Computed values

According to DFT (PBEsol), Sc3AlInN5 in Cm (remark: doubtful: it includes the strain energy of another functional's geometry) has an energy of mixing from Sc3In2N5 and Sc3Al2N5 in the C2/m structure of 19.18 meV/atom.